sodium manganese fluoride NaMnF4 in P21/c, monoclinic by PBE -> net moment 0.67 μB per atom
(110)-oriented α-Cr surface, 10.1 Å thick by RPBE (remark: doubtful) -> density of states within about 0.2 eV of the Fermi level 0.955 states/eV per atom
(11-20)-oriented ordered AlAs0.5P0.5 surface in P3m1, trigonal, 5.9 Å thick by PBE -> electron affinity 4.57 eV
ZrLi intermetallic in P4/nmm, tetragonal, (100) surface, 6.0 Å thick by PBEsol -> surface energy 1.23 J/m²
ordered Sb2Se1.5Te1.5 in C2/m, monoclinic, selenium-site chlorine (ClSe) (3-fold site), dopant: Cl, 8.33% by PBE+D3(BJ) -> lattice constant a 19.47 Å, lattice constant b 4.183 Å, lattice constant c 7.233 Å, mean distance from the doped site to its 3 nearest neighbours 2.945 Å, change in volume per atom 1.139 %
cobalt platinum silicide Co2PtSi6 in P-3m1, trigonal, (10-10) surface, 6.6 Å thick by r2SCAN -> work function 4.98 eV
tin scandium indium selenide SnScInSe4 in F222, orthorhombic by PBEsol -> density of states within about 0.4 eV of the Fermi level 0.256 states/eV per atom
(010)-oriented Ge3SSeTe surface in Cm, monoclinic, 8.0 Å thick by HSE06@PBE -> calculated band gap 1.15 eV
titanium molybdenum nitride TiMoN2 in P-6, hexagonal, molybdenum-site tungsten (WMo) (site 1 of 3), 1/9 substitution by r2SCAN -> lattice constant a 5.077 Å, lattice constant c 5.667 Å, mean distance from the doped site to its 6 nearest neighbours 2.116 Å, change in volume per atom 0.028 %
ordered Ba0.25Ca0.75TiO3 in Im-3m, cubic by r2SCAN -> highest zone-centre vibration of the computed cell 824.1 cm⁻¹
hafnium ruthenium iridium oxide HfRu2IrO8 in P2/m, monoclinic, oxygen-site nitrogen (NO) (next to 2 Ir and 1 Ru), dopant: N, 12.5% by PBE -> density of states within about 0.4 eV of the Fermi level 0.547 states/eV per atom
(001)-oriented MnP-type NiSi surface, 11.0 Å thick by PBEsol -> mean distance to the nearest neighbour 2.258 Å, distance between the film's outermost nuclei 9.557 Å, shortest distance between two atoms 2.222 Å
W2SSe3 in C2/m, sheet, 1 layer by LDA (remark: doubtful) -> ionization potential 5.61 eV
gallium aluminum nitride Ga2AlN3 in P3m1, trigonal, (11-20) surface, 8.0 Å thick by PBE -> surface energy 1.88 J/m²
Li7Pb2 intermetallic in Cmmm, orthorhombic, lead-site antimony (SbPb) (next to 13 Li and 1 Pb), 1/8 substitution by PBEsol (remark: doubtful: it includes the strain energy of another functional's geometry) -> substitution energy -1.02 eV
FeCoNi2 in P4mm, (110) surface, 6.9 Å film by PBEsol -> work function 4.76 eV